With r2SCAN+rVV10, we obtain for the reaction O-H* + CoCp(CO)2 → O-Co(CO)2* + CpH (CoCp(CO)2 = dicarbonyl(cyclopentadienyl)cobalt) at a full inhibitor layer of (dimethylamino)trimethylsilane (bound by SiMe3(NMe2) + H* → SiC3H9* + C2H7N; 2.8 per nm²), less one molecule per cell, on a-SiO2 with an OH site density of 4.1 sites/nm² (1.45 nm² cell) (remark: not checked against measurements; one patch of a glass that a learned potential made; the slab has a lower form) a TS energy relative to separated reactants of 1.60 eV, an activation barrier from the adsorbed state of 2.24 eV, a ΔE‡ shift of the TS level by the inhibitor (inhibited − uninhibited, best site on each) of 0.48 eV, a ΔE_rxn (separated reactants → adsorbed products) of 0.72 eV and an energy of the separated products relative to the separated reactants of 1.75 eV.
Calculations on an inhibitor layer of CF3C2H4SH (bound by CF3C2H4SH + OH* → C3H4SF3* + H2O) on a-HfO2 with an OH site density of 6.7 sites/nm² (1.19 nm² cell) with rev-vdW-DF2//r2SCAN+rVV10 (remark: r2SCAN+rVV10 missed its lab check on layers' densities and losses; one patch of a glass that a learned potential made) yield a reaction energy per added molecule from 0 to 0.8 per nm² of -0.10 eV.
With rev-vdW-DF2//r2SCAN+rVV10, we obtain for the reaction Zr(NMe2)4 → Zr(NMe2)3* + NMe2* (Zr(NMe2)4 = tetrakis(dimethylamido)zirconium) at a full inhibitor layer of butanethiol (bound by BuSH → C4H9S* + ½ H2; 6.1 per nm²), less one molecule per cell, on clean tungsten (110) surface (1.48 nm² cell) (remark: not checked against measurements; a surface atom is drawn up, over an unknown barrier; from a constrained structure, not a true saddle; the reference layer relaxed to a lower form) a TS energy relative to separated reactants of 5.14 eV, an activation barrier from the adsorbed state of 5.72 eV and a ΔE‡ shift of the TS level by the inhibitor (inhibited − uninhibited, best site on each) of 8.30 eV.
Calculations on bis(acetylacetonato)dicarbonylruthenium adsorbed on a full inhibitor layer of acetic acid (bound by AcOH → C2H3O2* + ½ H2; 7.6 per nm²) on clean ruthenium (0001) surface (1.57 nm² cell) with transition-state theory on optB88-vdW//r2SCAN+rVV10 (remark: not checked against measurements; with estimated vibrations) yield a log10 k_des (k_des in s⁻¹) for desorption of the intact molecule at 150 °C of 11.6 and a log10 k_des (k_des in s⁻¹) for desorption of the intact molecule at 250 °C of 13.0.
With rev-vdW-DF2//r2SCAN+rVV10, we obtain for the reaction Ru(EtCp)(NC4H4) → C11H12NRu* + H* (by C-H scission, on the surface's metal atoms; Ru(EtCp)(NC4H4) = (ethylcyclopentadienyl)(pyrrolyl)ruthenium) at a full inhibitor layer of acetic acid (bound by AcOH → C2H3O2* + ½ H2; 5.6 per nm²), less one molecule per cell, on pristine TiN(100) (1.78 nm² cell) (remark: not checked against measurements; from a constrained structure, not a true saddle) a TS energy relative to separated reactants of 0.56 eV and a ΔE‡ shift of the TS level by the inhibitor (inhibited − uninhibited, best site on each) of 0.84 eV.
Calculations on the initial uptake of dimethylbis(methylcyclopentadienyl)hafnium with no inhibitor on uncovered Cu(111) compared with hydroxyl-covered monoclinic ZrO2(-111), bridging OH density 4.5 nm⁻² (precursor at 10 Pa) with transition-state theory on optB88-vdW//r2SCAN+rVV10 (no better than guessing on published processes) (remark: r2SCAN+rVV10 missed its lab check on sticking probabilities; first steps on ideal surfaces, not a film's selectivity; the limits are for a further step that takes 1 s or no time; this approach missed its lab check on selectivity; uptake on Cu(111) may be too high) yield a lower bound on the uptake rate on Cu(111) relative to that on ZrO2 at 150 °C, as log10 of -9.1, a lower bound on the uptake rate on Cu(111) relative to that on ZrO2 at 250 °C, as log10 of -7.9, a lower bound on the uptake rate on Cu(111) relative to that on ZrO2 at 350 °C, as log10 of -6.6, an upper limit of log10(R_Cu(111)/R_ZrO2) for uptake at 150 °C of -5.6, an upper limit of log10(R_Cu(111)/R_ZrO2) for uptake at 250 °C of -5.5 and an upper limit of log10(R_Cu(111)/R_ZrO2) for uptake at 350 °C of -4.9.
Calculations on the reaction Ru(chd)(CO)3 → Ru(CO)3* + chd* (Ru(chd)(CO)3 = tricarbonyl(1,3-cyclohexadiene)ruthenium) at a full inhibitor layer of acetylacetone (enol) (bound by Hacac → C5H7O2* + ½ H2; 2.7 per nm²) on bare Cu(111) (1.48 nm² cell, gas at 10 Pa) with transition-state theory on r2SCAN+rVV10 (remark: not checked against measurements; a by-product's leaving isn't counted; from a constrained structure, not a true saddle; the inhibitors move aside, over an unknown barrier; the product can fall back, so it assumes a further step that takes 1 s; with estimated vibrations) yield a common logarithm of the net per-site reaction rate in s⁻¹ at 150 °C, competition from other reactions ignored of -4.8, a common logarithm of the net per-site reaction rate in s⁻¹ at 250 °C, competition from other reactions ignored of -6.3 and a common logarithm of the net per-site reaction rate in s⁻¹ at 350 °C, competition from other reactions ignored of -7.3.
With rev-vdW-DF2//r2SCAN+rVV10, we obtain for an inhibitor layer of aniline (bound by aniline → C6H6N* + H*) on clean CoSi2(111) terminated by a Si-Co-Si trilayer (1.10 nm² cell) (remark: r2SCAN+rVV10 missed its lab check on layers' densities and losses) a saturation uptake per unit area, until sites run out or further molecules gain over 0.6 eV less than the first of 3.6 molecules per nm².
Calculations on the reaction O-H* + MoO2Cl2 → O-MoO2Cl* + HCl at a full inhibitor layer of octylphosphonic acid (bound by OctPO3H2 → OctPO3H2*; 4.5 per nm²) on a-Al2O3 with an OH site density of 7.2 sites/nm² (1.11 nm² cell, gas at 10 Pa) with transition-state theory on HSE06-D3(BJ)//r2SCAN+rVV10 (remark: not checked against measurements; an unconfirmed saddle; one patch of a glass that a learned potential made; the reference layer relaxed to a lower form; the slab has a lower form; with estimated vibrations) yield a log10 of the rate constant from the adsorbed state in s⁻¹ at 400 °C of -5.3.
Calculations on the reaction MoCl5 → MoCl4* + Cl* at a full inhibitor layer of (dimethylamino)dimethyl(3,3,3-trifluoropropyl)silane (bound by SiMe2(C2H4CF3)(NMe2) → SiC7H15NF3* + ½ H2; 2.0 per nm²), less one molecule per cell, on clean molybdenum (110) surface (1.54 nm² cell, gas at 10 Pa) with transition-state theory on r2SCAN+rVV10 (remark: not checked against measurements; an upper limit; other bonds change too; with estimated vibrations) yield a common logarithm of the net per-site reaction rate in s⁻¹ at 250 °C, competition from other reactions ignored of 4.1, a common logarithm of the net per-site reaction rate in s⁻¹ at 400 °C, competition from other reactions ignored of 4.1 and a common logarithm of the net per-site reaction rate in s⁻¹ at 550 °C, competition from other reactions ignored of 4.0.
With transition-state theory on HSE06-D3(BJ)//r2SCAN+rVV10, we obtain for the reaction Ru(EtCp)* + H2 → RuH* + EtCpH on a-Ta2O5 at 4.7 OH nm⁻² with surface-bound O-Ru(EtCp)* from the Ru(EtCp)(pyrrolyl) + O-H* ligand-exchange step with pyrrole elimination (1.27 nm² cell, gas at 10 Pa) (remark: not checked against measurements; a lower path may exist; one patch of a glass that a learned potential made; the product can fall back, so it assumes a further step that takes 1 s; the slab has a lower form) a common logarithm of the net per-site reaction rate in s⁻¹ at 150 °C, competition from other reactions ignored of -13.9, a common logarithm of the net per-site reaction rate in s⁻¹ at 250 °C, competition from other reactions ignored of -13.3, a common logarithm of the net per-site reaction rate in s⁻¹ at 350 °C, competition from other reactions ignored of -11.1 and a common logarithm of the net per-site reaction rate in s⁻¹ at 450 °C, competition from other reactions ignored of -8.5.
With transition-state theory on optB88-vdW//r2SCAN+rVV10, we obtain for the reaction HfCl4 → HfCl3* + Cl* at a full inhibitor layer of (dimethylamino)trimethylsilane (bound by SiMe3(NMe2) → SiC5H14N* + ½ H2; 1.9 per nm²), less one molecule per cell, on bare cubic TaN(100), distorted (1.54 nm² cell, gas at 10 Pa) (remark: not checked against measurements; its electronic state is in doubt; the ideal slab's distortion is peculiar to this cell; the product can fall back, so it assumes a further step that takes 1 s; with estimated vibrations) a common logarithm of the net per-site reaction rate in s⁻¹ at 150 °C, competition from other reactions ignored of 0.3, a common logarithm of the net per-site reaction rate in s⁻¹ at 250 °C, competition from other reactions ignored of 0.2 and a common logarithm of the net per-site reaction rate in s⁻¹ at 350 °C, competition from other reactions ignored of 0.2.
Calculations on the reaction Hf(NEtMe)4 → C12H31HfN4* + H* (by C-H scission; Hf(NEtMe)4 = tetrakis(ethylmethylamido)hafnium) on pristine NiAl(110) (0.92 nm² cell) with r2SCAN+rVV10 (remark: not checked against measurements) yield a ΔE_rxn (separated reactants → adsorbed products) of -1.77 eV.